DFT results

Task: estimate the DD-RSH-CAM result for substitutional Co on the Ti site in anatase titania (space group I41/amd, no. 141) (remark: a charge may not be stable; a further charge may be stable; this method missed its lab check).
Answer: minimum stable charge state -3 e

Task: estimate the RPBE result for a lone Ag adatom at a step of Ir(100) whose edge runs along a close-packed row (remark: the same calculation in r2SCAN+rVV10 missed its lab check on metal adatoms).
Answer: adsorption energy of the adatom attached to the step from the lower terrace, free-atom reference (negative = bound) -2.591 eV

Q: What does HSE06 ΔSCF on r2SCAN geometries give for an Au interstitial in 4H-carborundum (4H polytype, charge +1, on the Si site with 4 C at 1.89 to 1.90 Å, atom: C with 3 Si at 1.80 to 1.82 Å and 1 Au at 2.05 Å, 2.1 Å from the defect) (remark: such values missed their lab check)?
A: The carbon 1s core-electron binding energy minus its value at the same site in the defect-free lattice is -0.64 eV and the C 1s BE shift referenced to the mean over C sites in the pristine host is -0.61 eV.

Task: estimate the r2SCAN ΔSCF on r2SCAN+rVV10 geometries result for a surface Mo atom (bonded to 10 Mo, and to 2 F of the adsorbate; level with the adsorbate-free surface's top heavy atom; one of 2 alike) beside reacted SF4 (split into S (on Mo) and 4 × F (on Mo)) on adsorbate-free Mo(110) (surface coverage 0.89 nm⁻²) (remark: its lab check passed, but had no case like this; other products may be lower).
Answer: Mo 3d5/2 binding energy (referenced to the Fermi level, calibrated to one measured line) 227.92 eV, EB(Mo 3d5/2) − EB(substrate Mo 3d5/2) 0.03 eV, initial-state contribution to the substrate-referenced molybdenum 3d5/2 binding-energy shift 0.24 eV and relaxation contribution to the Mo 3d5/2 chemical shift with respect to the substrate peak -0.21 eV

Task: estimate the r2SCAN+rVV10 result for the band of the rock of CH3 bonded to Si (mixed with the antisymmetric Si-C stretch of CH3 bonded to Si; the lower in wavenumber of 2 such; 2 modes per cell) at the reacting site after the step SiMe3(NMe2) → SiMe3* + NMe2* on adsorbate-free hexagonal La2O3(0001) (A_cell = 1.2 nm²) (remark: not checked against measurements; the product may have lower forms).
Answer: surface-normal component of the infrared intensity per cell 0.6 km/mol

Task: estimate the r2SCAN with HSE06 band edges result for substitutional Fe on the Zr site in ordered Hf0.5Zr0.5O2 (space group P-1, no. 2) (ordered alloy, at the chemical-potential limit that minimizes the defect formation energy, μ_Fe = -2.59 eV and μ_Zr = -9.04 eV referenced to the elements) (remark: not checked against measurements).
Answer: defect formation energy of the +1 charge state for EF at the valence band edge 1.08 eV, defect formation energy of the 0 charge state for EF at the valence band edge 2.14 eV, defect formation energy of the -1 charge state for EF at the valence band edge 3.35 eV, defect formation energy of the -2 charge state for EF at the valence band edge 7.06 eV and ΔHf (EF = E_VBM + Eg/2) 0.66 eV

Task: estimate the rev-vdW-DF2 result for SiH2I* on CsCl-structured RuSi(110), Ru/Si-terminated, precovered with 14.4 Si nm⁻² (lateral cell area: 0.97 nm²) (remark: this method missed its lab check on clean surfaces; the surface itself rearranges).
Answer: formation energy (gas-phase references: SiH4, HI, H2) -1.28 eV and change in adsorption energy relative to the clean surface (positive = weaker binding) 1.02 eV

Task: estimate the PBEsol on rescaled r2SCAN geometries result for interstitial Ar in Ni2Si (space group Pnma) (most stable site, Ar taken from Ar gas) (remark: not checked against measurements; the whole cell distorts with the interstitial, so it may depend much on the cell's size; the small cell strains the interstitial, raising its energy).
Answer: E_sol (no ZPE) 10.84 eV and heat of solution with the ZPE correction calculated in r2SCAN 10.88 eV

Q: What does DFT-r2SCAN give for InGaZnO4 (R3m) with Sb on 25% of the Ga sites (3.1×10²¹ cm⁻³) (crystal with Ga and Zn in separate layers, periodic array of neutral dopants, at the undoped r2SCAN lattice, site symmetry m, no spin-orbit coupling) (remark: not checked against measurements)?
A: The cell volume times rms matrix element of the dopant potential between conduction states separated by 1.12 Å⁻¹ and lying 2.69 eV from the band edge is 69 eV Å³.

Q: What does DFT-r2SCAN give for CuBe (space group Pm-3m) (in shear on (110) along [001], other stresses relaxed)?
A: The ΔV/V0 at shear strain γ = 1.4% is 0.0 %, the ΔV/V0 at shear strain γ = 3.5% is 0.0 %, the ΔV/V0 at shear strain γ = 7% is 0.3 % and the ΔV/V0 at shear strain γ = 10.5% is 0.7 %.

Q: What does r2SCAN ΔSCF on r2SCAN+rVV10 geometries give for a C atom (in C5H2F6O2; bonded to O and 2 C) of reacted hexafluoroacetylacetone (enol) (inserted into a surface Si-Si bond) on Si(100)-(2×1):F with F–Si–Si–F dimers (surface coverage 0.85 nm⁻²) (remark: not checked against measurements; other products may be lower)?
A: The C 1s ΔBE (ref. C in gas-phase hfacH, bonded to O and 2 C, bonds to non-H atoms 1.23, 1.43 and 1.54 Å) is -1.95 eV, the initial-state part of the C 1s shift (relative to C bonded to O and 2 C in gaseous Hhfac, 1.23, 1.43 and 1.54 Å from its heavy neighbours) is -0.30 eV and the final-state (screening) part of the C 1s shift (relative to C bonded to O and 2 C in gaseous Hhfac, 1.23, 1.43 and 1.54 Å from its heavy neighbours) is -1.65 eV.

Task: estimate the PBEsol on HSE06 geometries result for a substitutional Be impurity in cubic diamond (carbon) (defect charge 0, total spin 1, approximate point group Cs).
Answer: total spin population on the Be atoms 0.20 electrons and total spin population on the C atoms 1.80 electrons